Calculated properties

Formula; Space group; Method; Result
ZnRb2F5; P4/mmm, tetragonal; r²SCAN; "Zn–F nearest-neighbor distance 1.88 Å; Rb–F nearest-neighbor distance 2.95 Å"
Ga3Rh2Hf3; P-62m, hexagonal; r²SCAN; "Hf–Rh nearest-neighbor distance 2.69 Å; Rh–Ga nearest-neighbor distance 2.78 Å"
Zn3RhCa2; R-3m, rhombohedral; r²SCAN; "NN Zn–Zn separation 2.69 Å; Rh–Zn nearest-neighbor distance 2.71 Å; Ca–Zn nearest-neighbor distance 3.15 Å"
Ni6GeSb; P4/mmm, tetragonal; r²SCAN; "Ni–Ge nearest-neighbor distance 2.49 Å; NN Ni–Ni separation 2.49 Å; Ni–Sb nearest-neighbor distance 2.56 Å"
ErRb3F6; Fm-3m, cubic; r²SCAN; "Er–F nearest-neighbor distance 2.13 Å; Rb–F nearest-neighbor distance 2.62 Å"
RhSBr; F-43m, cubic; r²SCAN; "Rh–S nearest-neighbor distance 2.30 Å; Rh–Br nearest-neighbor distance 2.63 Å"
RhAsCl2; P3m1; r2SCAN+rVV10; "As–Cl nearest-neighbor distance 2.15 Å; Rh–As nearest-neighbor distance 2.35 Å; Rh–Cl nearest-neighbor distance 2.57 Å"
C8H20I4N4Zn; P-1; r2SCAN+rVV10; "N–H nearest-neighbor distance 1.02 Å; H–C nearest-neighbor distance 1.09 Å; N–Zn nearest-neighbor distance 2.14 Å; Zn–I nearest-neighbor distance 2.57 Å; H–I nearest-neighbor distance 2.79 Å; NN I–I separation 2.91 Å"